Simulation summary

* PbRu2O6 in P-31m, on the lattice of PbMn2O6: PBEsol+U+SOC theoretical energy gap 0.00 eV
* ordered In0.5Al0.5P0.25Sb0.75 in P3m1: SOGGA theoretical energy gap 0.00 eV
* ZnPb3O4 in Pmm2: LDA (VWN) theoretical energy gap 1.78 eV
* Ba3W2O9 in R-3m: PBEsol+D3(BJ) theoretical energy gap 2.80 eV
* ZrSiC2 in P63mc: M11 theoretical energy gap 5.89 eV
* MgCd2Zn5O8 in P3m1: DFT (PBEsol) theoretical energy gap 0.27 eV
* Hf2VPt in Fm-3m: r2SCAN+D3(BJ) theoretical energy gap 0.00 eV
* Cu3AsS2Se2 in C2: HSE06 hybrid DFT (remark: doubtful) theoretical energy gap 0.79 eV